Simulation summary

the aqueous cleavage of the Zr-O bond of Zr(OH)3-OSi(OH)3 (a cluster model of a silicate of Zr) by HF with H3O⁺, 3 further explicit waters, etchant at 1 mol/L, its parts already together, a path on which the metal first binds the new group by r2SCAN-D4/SMD//B3LYP-D4 (remark: this method missed its lab check; includes the metal's uptake of water; the metal may hold too few waters; forms with a further bridge, which can be much lower, were left out) -> complexation free energy at 25 °C (reactant complex minus separated reactants) -76.3 kJ/mol, relative Gibbs energy of TS1 (Zr-F formation, 25 °C, separated reactants taken as zero) -44.5 kJ/mol, Gibbs free energy of the first intermediate (bond intact, new non-water ligand on the metal) relative to the separated reactants at 25 °C -111.7 kJ/mol, Gibbs free energy of TS2 (2 H transfers) relative to the separated reactants at 25 °C -75.7 kJ/mol, ΔG(IM2) relative to isolated reactants (bond unbroken, new metal-bound group other than H₂O, T = 25 °C) -78.3 kJ/mol, free energy of the third transition state (Zr-O bond breaking) with respect to the isolated reactants at 25 °C -52.2 kJ/mol
3C-SiC, Si-site Sn, charge-neutral by HSE06 (remark: from a small supercell, whose images affect the defect strongly) -> Sn–C interatomic distance (4 closest C neighbours) 2.08 Å, Sn–C stretching force constant for the 4 nearest C neighbors 13.0 eV/Å²
RhAl(110)/O-terminated α-quartz SiO<sub>2</sub>(0001) coincidence interface with Mn substituted on Rh sites, substitutional at the most loosely packed Rh site, 1.25 nm² per solute, 10:6 supercell matching, rotation 0°, in-plane strain in SiO<sub>2</sub> of 0.9% and -1.1% by r²SCAN (remark: not checked against measurements; an idealized interface, with no sites tried inside the SiO2; the partner has distorted) -> solute binding energy relative to a substitutional site in bulk RhAl, negative if bound -3.51 eV
elementary step CH<sub>3</sub>N(C)CH<sub>2</sub>CN(CH<sub>3</sub>)CH<sub>3</sub>* + * → CH<sub>3</sub>N(C)CH<sub>2</sub>CN(CH<sub>2</sub>)CH<sub>3</sub>* + H* on Ni(111) by rev-vdW-DF2 (remark: this method missed its lab check) -> activation barrier relative to the adsorbed reactant 0.81 eV
corundum (Al<sub>2</sub>O<sub>3</sub>), O-site N, charge +2, spin 1/2, about C1 symmetry, nucleus: Al with 5 O at 1.85 to 1.99 Å and 1 N at 1.96 Å, 1.96 Å from the atom with the most spin by r2SCAN on HSE06 geometries -> ²⁷Al quadrupolar coupling constant 4.21 MHz, ∫(ρ↑ − ρ↓) dV over the atom's Voronoi cell -0.005 electrons
the gas-phase reaction Ta(NtBu)(NMe2)3 → Ta(NtBu)H(NMe2)2 + MeN=CH2 by transition-state theory on CCSD(T)//PBE0-D3(BJ) (remark: not checked against measurements; the saddle lies below the separated products) -> log10 of the high-pressure-limit rate constant in s⁻¹ at 200 °C -7.4, log10 of the high-pressure-limit rate constant in s⁻¹ at 300 °C -3.8, log10 of the high-pressure-limit rate constant in s⁻¹ at 400 °C -1.3
a regular Zn-O bond near the interface of amorphous HfO2 on amorphous In3GaZn2O8, 0.9 Å into the amorphous HfO2 from interface 1, total charge 0, reaction: among the atoms of Zn-O + HF, a step that breaks O-H and Hf-O and forms Zn-O, O-Hf and O-H by HISS (remark: one path at one site in one model; a more direct path may be much lower; more than one step, with one saddle converged; not checked against measurements) -> forward barrier height 1.27 eV, activation energy of the reverse reaction 1.89 eV
free-standing Hf<sub>0.5</sub>Zr<sub>0.5</sub>O<sub>2</sub> slab (parent phase: antipolar orthorhombic Pbca, orientation: (201), cation layers: 3), bare slab with cations ordered in alternating Hf and Zr planes, Miller indices for a 10.0 × 5.2 × 5.1 Å cell by HSE06 on r2SCAN+rVV10 geometries (remark: not checked against measurements) -> parent-crystal ΔE vs. bulk monoclinic (P21/c) 55.4 meV per cation
oxygen interstitial in a TiN(001)/amorphous Al<sub>2</sub>O<sub>3</sub>/TiN(001) sandwich with 5.2 additional oxygen atoms per nm², 9.0 Å from the outer electrode plane, interface 2, amorphous Al<sub>2</sub>O<sub>3</sub> region, 8.6×10¹³ per cm² by LAK (remark: one site in one model) -> q at E<sub>F</sub> of the electrode -2 e, number of electrons the electrode gains from the defect, from Bader analysis -0.64, QTAIM atomic charge of O -1.71 e
clean TiN(100) surface, reaction RuO4 → RuO3* + O* at a full inhibitor layer of butylamine (bound by BuNH2 → C4H10N* + ½ H2; 5.6 per nm²), simulation cell cross-section 1.78 nm² by optB88-vdW//r2SCAN+rVV10 (remark: not checked against measurements; other bonds change too; the inhibitors move aside, over an unknown barrier) -> energy of the adsorbed products relative to the separated reactants -4.81 eV
WSi2 (I4/mmm), interstitial Li by r²SCAN (remark: not checked against measurements; may not be converged with the cell's size) -> impurity formation energy of Li with μ_Li = E<sub>bulk</sub>(Li) 3.61 eV
freestanding (110)-oriented film of rocksalt AlN (Fm-3m, 7 cation layers thick), bare surfaces by r2SCAN+rVV10 (remark: not checked against measurements; the k-mesh can miss a band edge) -> mean ionization potential (IP) of the top and bottom surfaces 4.74 eV, mean electron affinity of the two faces 3.24 eV, calculated electronic band gap (counting any surface states) 1.50 eV
gas-phase reaction AlMe2(NHEt) → AlMe2 + NHEt by r2SCAN-D4//PBE0-D3(BJ) (remark: not checked against measurements) -> BDE at 298 K 398.1 kJ/mol
gas-phase ion-pair formation e⁻ + SiH2(PMe3) → SiH(PMe3)⁺ + H⁻ + e⁻ by r2SCAN-D4//ωB97X-D3(BJ) (remark: not checked against measurements) -> thermochemical threshold E<sub>th</sub>(0 K) 8.88 eV
Cl-terminated m-HfO<sub>2</sub>(-111) (9.2 Cl nm⁻²), reaction Hf(CH3CN)2* + 4 Cl* → Hf vacancy + HfCl4(CH3CN)2(g) at a top Hf atom (originally bonded to 4 O and 3 Cl), 1.31 nm^2 surface supercell by RPBE//r2SCAN+rVV10 (remark: not checked against measurements; a state may be metastable; includes the strain of a crowded layer; may include a rearrangement of the surface) -> etch product desorption energy 0.28 eV
isolated neutral Rb–Au atom pair, classical trajectories on the repulsive branch of the lowest potential curve found, at the stated c.m. energy by scalar-relativistic Hartree-Fock (remark: not checked against measurements) -> momentum-transport cross section for collisions at 100 eV 5.23 Å², momentum-transport cross section for collisions at 300 eV 3.38 Å², momentum-transport cross section for collisions at 1000 eV 1.95 Å², momentum-transport cross section for collisions at 3000 eV 1.06 Å²